Formula, Symmetry, System, Functional, Remark, Result
PbIn₂ThTe₄, P2/m, "substitutional zinc on the indium site (Zn_In) (site 1 of 2), substitution level 1/8", r2SCAN, -, cell length a 7.951 Å; b 4.548 Å; c lattice constant 8.291 Å; average distance from the impurity site to the 6 nearest atoms 3.402 Å; volumetric strain based on volume per atom -1.887 %
GaIn₅Mg₄, P1̄, "neutral indium vacancy (V_In) (next to 1 Ga, 4 In and 7 Mg), 30 atoms per supercell, pure elements as reference", PBEsol, -, formation energy 0.68 eV
AlBAs₂ (112̄0), R3m, thickness t = 5.5 Å, r2SCAN+D3(BJ), doubtful, work function φ 5.17 eV
Co₅Te₆, -, "(101̄1)-oriented film, approximately 11 Å thick", PBEsol, -, cell length a 6.465 Å; b 6.465 Å; average nearest-neighbor distance 2.452 Å; thickness d from the bottommost to the topmost atom 9.609 Å
GeTe2, I-42d, "B substituting for Ge, 1 in 16", r2SCAN, -, calculated energy gap between occupied and unoccupied states 0.000 eV
Mg2ZnO3, Cmc21, "(100) surface, 14.7 Å film", HSEsol, -, calculated Eg (direct) 4.071 eV
Al₈Fe₄Hf, I4/mmm, "substitutional lead on the aluminum site (Pb_Al) (12-fold site), substitution level 1/32", BEEF-vdW, doubtful: it includes the strain energy of another functional's geometry, ΔE_sub 3.03 eV
MoNb₃CN₂, Immm, -, PBEsol, -, minimum optical phonon frequency ω_min at the Γ point (imaginary modes negative) 131.7 cm⁻¹
Mg₄CsP₂As, P4/mmm, "substitutional tellurium on the arsenic site (Te_As), substitution level 1/4", HSE06, doubtful: it includes the strain energy of another functional's geometry, ΔE_sub 1.20 eV
Sr7Ag3, P63mc, "Au substituting for Ag, 1 in 12", r2SCAN, -, ΔE_sub -1.20 eV
RuCa₂Si₂ (010), C2/m, thickness t = 8.5 Å, r2SCAN, -, surface energy γ 1.30 J/m2
MoTi₈Si₃C₃, Cmcm, distant dopant pair, PET-OMAD-S (machine-learned potential), -, pair binding energy (negative = bound) 0.137 eV